Computed values

[r2SCAN+rVV10] (3 1 1) sulvanite-type copper tantalum selenide surface (remark: may be polar): surface energy γ = 0.79 J m⁻²